Cd10SSe5Te4 in #1, I_Te (site 1 of 4), 1 out of 8 by r2SCAN meta-GGA → ΔE_sub 0.46 eV
Al3AuSc2 in #194 by HSE06 hybrid DFT → density of states within about 0.4 eV of the Fermi energy 0.598 states/eV per atom
InPt2Y2 in #127 by DFT (PBEsol) → atomic volume 21.4 Å³ per atom
Mg3Ru3Ga2B in P-62m, neutral B-on-Ru antisite, 27-atom cell, from the pure elements by MACE-MPA-0 (machine-learned potential) → ΔEf 1.34 eV
Nb2CSb in R-3m, (11-20) surface, 6.5 Å film by HSE12s → density of states within about 0.2 eV of the Fermi energy 0.566 states/eV per atom
GaPt2Zr2(100) surface in #15, d_slab = 13.3 Å by r2SCAN meta-GGA → vacuum work function 3.87 eV
BiCu2Sc2 in #127, neutral N_i, simulation box of 30 atoms by r2SCAN+SOC → density of states within about 0.4 eV of the Fermi energy 0.466 states/eV per atom
PtSnNb2S8, neutral S vacancy (site 1 of 8) in a sheet, 36-atom cell by r2SCAN+SOC → density of states within about 0.4 eV of the Fermi energy 0.304 states/eV per atom
Re2NiO8 in #164 by rVV10 → lowest optical-branch frequency at the BZ center (negative for an imaginary mode) -35.72 1/cm
Al7P3As4 in P1, neutral Al vacancy (site 6 of 7), 28-atom cell, from the pure elements by revTPSS (remark: doubtful: it includes the strain energy of another functional's geometry) → ΔEf 4.30 eV
BaAg2GaGe in P4/nmm, (100) surface, 9.1 Å film by r2SCAN meta-GGA → vacuum work function 3.55 eV
AuLaS2 in #51 by DFT (PBEsol) → formation enthalpy -1.32 eV atom⁻¹
NiPdGeSi(010) surface in #26, d_slab = 11.8 Å by r2SCAN meta-GGA → ⟨dNN⟩ 2.357 Å, slab thickness between the outermost nuclei 10.75 Å, shortest interatomic distance 2.290 Å
VNi in P4/nmm, neutral V vacancy, 32-atom cell by r2SCAN meta-GGA → density of states within about 0.4 eV of the Fermi energy 0.893 states/eV per atom
VSrNaF6 in #149 by HSE06 hybrid DFT → calculated E_LUMO − E_HOMO 3.724 eV, largest local magnetic moment (spin contribution) 1.663 μ_B
MnPdO4 in C2/m, sheet, 2 layers by HISS (remark: not the ground state) → valence band maximum below the vacuum level 9.93 eV
Cu2PdSc4Mg(11-20) surface in #166, d_slab = 4.7 Å by HSE12s → density of states within about 0.2 eV of the Fermi energy 0.748 states/eV per atom
CdPdY in #189 by DFT (PBEsol) → calculated VBM–CBM gap 0.00 eV
AlCuF6 in #148 by DFT (PBEsol) → elastic tensor component C33 142.0 GPa, elastic tensor component C44 75.04 GPa, Poisson's ratio (Hill) 0.129, vL (polycrystal) 5.521 km s⁻¹, transverse acoustic velocity vT in polycrystalline form 3.604 km s⁻¹, Debye temperature derived from elastic moduli 530.9 K
ZrTiSnS6, sheet by vdW-DF3-opt1 → CBM depth below vacuum 6.05 eV
Sc2AsS in #166 by DFT (PBEsol) → Debye temperature derived from elastic moduli 474.0 K
Sn2Sb2STe4 in #12 by rev-vdW-DF2 → atomic volume 30.7 Å³ per atom
AgNbHf2 in #123 by DFT (PBEsol) → density of states within about 0.4 eV of the Fermi energy 0.992 states/eV per atom
In3Ag2RhLa3 in #157, neutral V_Ag, 27-atom supercell, elemental reference states by optB88-vdW (remark: doubtful: it includes the strain energy of another functional's geometry) → ΔEf 0.90 eV